According to HSE06, the Nb_Ge defect in rutile germanium(IV) oxide (global-minimum configuration found for each charge state) (remark: not checked against measurements) has a relaxation volume (charge 0) of 7.9 Å³.
At the rev-vdW-DF2//r2SCAN+rVV10 level, the etch step *ZnBr + *O + HBr(g) → *ZnBr-Br + *O-H, where Br is shared with Zn (HBr splitting its H-Br bond; once the site has reacted with 1 HBr) on bare WZ ZnO (10-10) surface (1.34 nm² supercell) (remark: not checked against measurements) shows a reaction energy (from the separated reactants to the product) of -2.00 eV.
At the r2SCAN level, a Zn atom (bonded to 4 O; 3.83 Å from the defect) at interstitial H (charge -1; as H on metal; nearest metals Zn at 1.7 Å, Zn at 1.8 Å, Zn at 2.8 Å, Zn at 3.3 Å and Zn at 3.4 Å) in a-GaZnO (Ga:Zn = 1:5) (remark: not checked against measurements; a learned potential made the glass; usually not the lowest form at this charge; without the cell's charged background, about 0.2 eV higher per unit of positive charge; with the core hole its sign may differ) shows an initial-state Zn 1s binding-energy shift (relative to its element's mean in the defect-free film) of -0.33 eV and an initial-state Zn 1s binding-energy shift (relative to the same atom without the defect) of 0.00 eV.
According to RPBE, cubic LiF (lithium fluoride) (Fm-3m) (pure shear stress on the (110) plane in the [1-10] direction) has a true shear stress (at 1.4% shear strain) of 0.33 GPa, a true shear stress (at 3.5% shear strain) of 0.80 GPa, a true shear stress (at 7% shear strain) of 1.54 GPa and a true shear stress (at 10.5% shear strain) of 2.15 GPa.
At the r2SCAN+rVV10 level, one adsorbed Os atom on an Al(111) substrate (remark: this method missed its lab check on metal adatoms; it's partly embedded in the top layer) shows an adsorption energy from the free atom (negative if bound) of -5.887 eV.
At the optB88-vdW//rev-vdW-DF2 level, Si3H8* → SiH3SiHSiH3* + H* on the Ni-terminated (100) surface of δ-Ni2Si (b < a < c setting) with 5.7 CO/nm² preadsorbed (1.05 nm² surface supercell) (remark: the same calculation in rev-vdW-DF2 missed its lab check on clean surfaces' barriers; the layer rearranges into a higher form than its reference, and a lower one may exist; it may split as it lands) shows an activation barrier from the adsorbed reactant of 0.41 eV.
At the r2SCAN+rVV10 level, the etch step (*O)(*Si)(*SiCl)SiCl + Cl2(g) → (*O)(*SiCl)SiCl2 + *SiCl (Cl2 breaking the Si-Si back bond; O inserted in one of its back bonds) on (2×1) Si(100) with one chlorine atom chemisorbed on each atom of the surface dimers (1.18 nm² supercell) (remark: its k-points omit Γ, so the gap may be too wide) shows a highest occupied level of the slab (before the step, relative to vacuum) of -6.27 eV, a lowest unoccupied level of the slab (before the step, relative to vacuum) of -4.56 eV, a highest occupied level of the slab (after the step, with any gaseous product gone, relative to vacuum) of -6.22 eV and a lowest unoccupied level of the slab (after the step, with any gaseous product gone, relative to vacuum) of -4.59 eV.
At the transition-state theory on r2SCAN+rVV10 level, the reaction O-GeH3* + NH3 → O-GeH2(NH2)* + H2 (co-reactant's ligand exchange; following O-H* + Ge2H6 → O-GeH3* + GeH4; the grafted Ge is bonded to one O of the surface; GeH3 = germyl) on hydroxylated α-cristobalite SiO2(101) (single silanols, 4.9 OH/nm²) (1.63 nm² surface cell) (remark: this method missed its lab check on barriers) shows a log10 of the rate of crossing the barrier in s⁻¹ (from the gas at 1 Torr, per free site, 100 °C) of -12.1, a log10 of the rate of crossing the barrier in s⁻¹ (from the gas at 1 Torr, per free site, 200 °C) of -9.5, a log10 of the rate of crossing the barrier in s⁻¹ (from the gas at 1 Torr, per free site, 300 °C) of -7.7, a log10 of the rate of crossing the barrier in s⁻¹ (from the gas at 1 Torr, per free site, 400 °C) of -6.5, a log10 of the rate constant of crossing the barrier in s⁻¹ (from the adsorbed state, 100 °C) of -11.2 and a log10 of the rate constant of crossing the barrier in s⁻¹ (from the adsorbed state, 200 °C) of -6.7.
At the r2SCAN+rVV10 level, (Sr, Mo):ZrO2, antipolar orthorhombic Pbca, Sr/(all cations) = 3.12%, Mo/(all cations) = 3.12% (zero stress, one Zr30SrMoO64 special quasirandom structure (SQS)) shows a volume per cation site of 33.84 Å³.
According to r2SCAN ΔSCF on r2SCAN+rVV10 geometries, a surface O atom (bonded to H, and to Si of the adsorbate; 2.0 Å above the adsorbate-free surface's top heavy atom) beside reacted SiH3(NEt2) (split into C4H11NSi (on Ir and O), OH (with O from the slab, with no bond to the surface) and H (on Ir)) on Ir(111) with a quarter monolayer of O adsorbed at fcc hollows in a (2×2) pattern (areal coverage of 0.98 per square nanometer) (remark: its lab check passed, but had no case like this; other products may be lower) has a core-level O 1s binding energy (from the Fermi level, calibrated to one measured line) of 531.31 eV.
According to PBEsol ΔSCF on r2SCAN+rVV10 geometries, a C atom (bonded to O and 2 C, and to Ta of the surface) of intact adsorbed acetone on clean, distorted cubic TaN(100) surface (areal coverage of 0.65 per square nanometer) (remark: not checked against measurements; the thin slab distorts; the surface is metastable, as it has a lower form; the slab is probably too thin, so it may be 0.4 eV off) has a core-level C 1s binding-energy shift (relative to C bonded to O and 2 C in gaseous acetone, after adding the adsorbate-free surface's work function) of -5.10 eV.
According to harmonic transition-state theory on RPBE//rev-vdW-DF2, the surface reaction CHCHCCHCH(a) → CHCHCCHC(a) + H(a) on the Si termination of HfSi(210) (unit cell axes b < c < a) has a log10 of the forward rate constant in s⁻¹ (200 °C) of 3.1, a log10 of the forward rate constant in s⁻¹ (300 °C) of 4.8, a log10 of the forward rate constant in s⁻¹ (400 °C) of 6.0 and a log10 of the backward rate constant in s⁻¹ (300 °C, per site at unit coverages) of 5.8.
According to r2SCAN on r2SCAN+rVV10 geometries, a surface O atom (bonded to H and 2 La, and to C of the adsorbate; 0.3 Å above the adsorbate-free surface's top heavy atom) beside intact adsorbed acetic acid on hydroxylated hexagonal La2O3(0001), with 10.0 OH per nm² (coverage 0.83 per nm²) (remark: one of several forms of this termination; the surface is metastable, as it has a lower form; at best metastable, as a reacted form is lower; a bond of the surface opens; a little less sure, as it converged slowly) has a Bader charge of O (with the core hole, counting its charge) of -0.74 e.
According to PBEsol on r2SCAN+rVV10 geometries, a free-standing ZrO2 slab (parent phase: polar orthorhombic Pca21, orientation: (100), cation layers: 6) (Ps ∥ c, clean 1×2 surface supercell, 1 Nb_Zr and 1 N_O per 51 Å² cell, placed in cation layer 2) (remark: not checked against measurements) has a solution energy (taking up monoclinic NbON and giving off monoclinic ZrO2) of 0.430 eV per Nb and a change on doping in the vacuum-level step (face near the dopants minus far face) of -0.14 eV.
At the HSE06-D3(BJ)//r2SCAN+rVV10 level, the etch step *GaBr + HBr(g) → *GaBr-Br + H (on 1 N), where Br is shared with Ga (HBr splitting its H-Br bond; once the site has reacted with 1 HBr) on pristine GaN(10-10) (0.99 nm² supercell) (remark: not checked against measurements; a barrierless path may exist; the molecule first splits at other atoms; the product isn't quite the equation's; the saddle may be that of another motion) shows a reverse barrier (from an intermediate) of 2.53 eV.
At the HSE06 level, the Mn_Ti defect in rutile titanium(IV) oxide (P42/mnm) (charge 0, spin 3/2, about D2h symmetry, nucleus: O with 1 Mn at 1.93 Å and 2 Ti at 1.94 to 1.99 Å, 1.93 Å from the atom with the most spin, mean of 2 alike) shows an isotropic ¹⁷O hyperfine coupling a of 2.98 MHz, an axial ¹⁷O hyperfine coupling b (A∥ = a + 2b) of 2.43 MHz, a quadrupole coupling eQVzz/h of ¹⁷O of -4.37 MHz, a field-gradient asymmetry η of 0.50, a net spin on the atom (in its Voronoi cell) of -0.009 electrons and a net s spin on the atom (in its PAW sphere) of -0.001 electrons.
According to r2SCAN-D4/SMD//B3LYP-D4, the oxidation of the Si–Ge bond in the SiGe cluster model Si(OH)3-GeH3 by H2SO5 in aqueous solution (3 extra explicit H2O, preassociated etchant at 1 mol/L, multistep oxidation) (remark: this method missed its lab check; the change with temperature is unreliable; ωB97M-V's barriers for Ge and SiGe are far above those from measured etch rates) has a log10 of the Eyring rate per bond in s⁻¹ (80 °C, 1 mol/L of preassociated etchant) of 2.8 and a log10 of the Eyring rate per bond in s⁻¹ (130 °C, 1 mol/L of preassociated etchant) of 3.0.
At the r2SCAN level, an In atom (bonded to 6 O; 2.51 Å from the defect) at an O vacancy (charge 0; the missing O was bonded to 3 In; nearest metals In at 1.8 Å, In at 2.0 Å, In at 2.5 Å, Zn at 3.4 Å and Ga at 3.5 Å) in In-Ga-Zn oxide (amorphous, 2:3:1 metal atomic ratio) (remark: such values missed their lab check, which had only other elements; a learned potential made the glass) shows a quadrupole coupling C_Q of ¹¹⁵In of 210 MHz and a field-gradient asymmetry η of 0.26.
According to HSE06, the Hf_Al defect in cubic InAl3P4 (P-43m) (ordered alloy) has a distance from the Hf atom to its nearest neighbour, P (charge +1) of 2.51 Å, a displacement of the Hf atom from the lattice site (charge +1) of 0.01 Å, a distance from the Hf atom to its nearest neighbour, P (charge 0) of 2.53 Å and a displacement of the Hf atom from the lattice site (charge 0) of 0.01 Å.
According to ωB97X-D3(BJ), the exchange reaction Ta(CH3)4Cl(g) + Al(CH3)3(g) → Ta(CH3)5(g) + Al(CH3)2Cl(g) has a Ta-Cl distance (reacting bond in the first reactant) of 2.36 Å, a Ta-Cl Mayer bond order (reacting bond in the first reactant) of 1.06, a Hirshfeld charge on the Ta in the first reactant of 0.72 e, a Al-C distance (reacting bond in the second reactant) of 1.96 Å, a Al-C Mayer bond order (reacting bond in the second reactant) of 1.05 and a Hirshfeld charge on the Al in the second reactant of 0.59 e.
At the r2SCAN molecular dynamics level, the recoil ejection of F from the surface of MgO(100) with each replaced O exchanged for 2 F, 5.7 per nm², starting from the bare surface (outward normal impulse on an outermost fluorine atom bound to the surface via 3 magnesium neighbors, 1.41 nm² simulation cell at 0 K) (remark: not checked against measurements; the fragment may still share charge with the slab where its flight was stopped) shows a threshold recoil energy of 9.90 eV and a ratio of the threshold recoil energy to the frozen-atom removal energy of 1.29.
According to rev-vdW-DF2//r2SCAN+rVV10, the reaction Zr(NH2)2* + F* + NH3(g) → Zr(NH2)3* + HF(g) at the added Zr atom (originally bonded to 6 F) on β-ZrF4(100) with one added ZrF4 unit (1.54 nm² cell) (remark: not checked against measurements; a state may be metastable) has a reaction energy of the ligand's uptake of 0.83 eV.
According to r2SCAN molecular dynamics, one impact of a neutral 5 eV Cl atom on free monolayer of h-BN (incident along the normal, on a line that passes 0.71 Å from B at the top and 0.73 Å from N at the top, slab at 0 K, depths below the host's highest atom, negative above it) (remark: one trajectory, not a mean) has a depth of the projectile (at 1.3 fs) of -3.43 Å, a depth of the projectile (at 13 fs) of -2.80 Å, a depth of the projectile (at 24.7 fs) of -2.17 Å, a depth of the projectile (at 40.2 fs) of -1.54 Å, a depth of the projectile (at 82.1 fs) of -1.73 Å and a depth of the projectile (at 124 fs) of -2.27 Å.
At the r2SCAN level, a free-standing 2.2 nm thick (110) film of tetragonal Os2Al3 (I4/mmm) (10-monolayer film, J ∥ [1-1-1], 300 K) (remark: not checked against measurements) shows a ballistic conductance per width (Fermi level shifted by -0.2 eV) of 10.5 G₀/nm, a ballistic conductance per width (Fermi level shifted by -0.1 eV) of 8.97 G₀/nm, a ballistic conductance per width (Fermi level shifted by +0.1 eV) of 7.59 G₀/nm and a ballistic conductance per width (Fermi level shifted by +0.2 eV) of 6.95 G₀/nm.
According to ωB97M-V//ωB97X-D3(BJ), the gas-phase reaction HfCp2Cl2 + Si(OSiH3)3 → HfCp2Cl + SiCl(OSiH3)3 (second reactant: a molecular model of an E′ centre, which is a threefold Si with an unpaired electron; surface modeled: silica) has a Eckart tunneling factor at the highest transition state (100 °C) of 1.1, a Eckart tunneling factor at the highest transition state (200 °C) of 1.1, a Eckart tunneling factor at the highest transition state (300 °C) of 1 and a Eckart tunneling factor at the highest transition state (400 °C) of 1.
At the optB88-vdW//rev-vdW-DF2 level, N2O adsorbed on Mo(110) precovered with 1.8 CH2CHCHCH2 per nm² (1.12 nm² cell) (remark: the same calculation in rev-vdW-DF2 missed its lab check on clean surfaces; the layer rearranges into a higher form than its reference, and a lower one may exist; an adsorbed state may be short-lived; it may split as it lands; the layer has a lower arrangement that the search missed) shows an adsorption energy (negative if bound) of -2.96 eV.
At the HSE06 level, a V_Si-O_i pair in zinc-blende SiGe (F-43m) (atomically ordered alloy, net magnetization 0 μB/cell (q = 0), 1 μB/cell (q = -1)) (remark: the same atoms are lower as another defect; such values missed their lab check) shows an emission width at 0 K (electron capture at charge 0) of 0.10 eV and an emission width at 0 K (hole capture at charge -1) of 0.09 eV.
According to CCSD(T)//ωB97X-D3(BJ), the gas-phase ion-pair formation e⁻ + BMe2(OCH2CF3) → BMe2⁺ + OCH2CF3⁻ + e⁻ (remark: not checked against measurements) has a thermochemical threshold energy at 0 K of 9.52 eV.
According to PBEsol on r2SCAN geometries, Mg diffusing by the vacancy mechanism in trigonal Ni2Al3 (P-3m1) (starting from Mg_Ni + V_Ni, lowest-energy pair with Mg moved to the Al site) (remark: not checked against measurements; the host rearranges differently round the pair and the lone vacancy) has a solute-vacancy binding energy (positive if they attract) of 0.48 eV.
According to rev-vdW-DF2, Si3H8* dissociation to SiH3SiHSiH3* + H* on the Ru/Si termination of CsCl-type RuSi(110), O-precovered at 12.3 nm⁻² (0.97 nm² surface supercell) (remark: this method missed its lab check on clean surfaces' barriers; the layer has a lower arrangement that the search missed; the barrier may be too high, as the path starts above the reactants' lowest state; the surface itself rearranges; counts from the reactant's rearranged layer; the top may be too high, as its layer is in a higher form than the reactant's; the search may have missed a lower arrangement of the layer; may include a further rebuilding of the surface; a lower path, on which other bonds change too, may exist; the clean surface was searched harder than the layer; it binds differently on the clean surface) has an energy of the transition state less that on the clean surface, both relative to the gas of 3.26 eV.
At the G0W0@ωB97X-D3(BJ)//ωB97X-D3(BJ) level, gaseous ZnH(NEt2) (name: (diethylamido)hydridozinc) (remark: not checked against measurements) shows a binding energy of occupied level 8 (counted from the highest, with levels of like energy grouped) of 14.6 eV, a binding energy of occupied level 9 (counted from the highest, with levels of like energy grouped) of 15.3 eV, a binding energy of occupied level 10 (counted from the highest, with levels of like energy grouped) of 15.6 eV, a binding energy of occupied level 11 (counted from the highest, with levels of like energy grouped) of 15.9 eV, a binding energy of occupied level 12 (counted from the highest, with levels of like energy grouped) of 16.8 eV and a binding energy of occupied level 13 (counted from the highest, with levels of like energy grouped) of 16.9 eV.
At the PBEsol level, the band of the W-C stretch of C bonded to O and W (mixed with the skeletal bend at C bonded to O and Ru; 2 modes per cell) at the reacting site after the step W(CO)5* → W(CO)4* + CO* (earlier: W(CO)6 dissociates at its bond to CO) on pristine Ru(0001) slab (1.0 nm² supercell) (remark: such values missed their lab check in r2SCAN+rVV10; the product may have lower forms) shows a harmonic wavenumber (intensity-weighted mean) of 432 cm-1.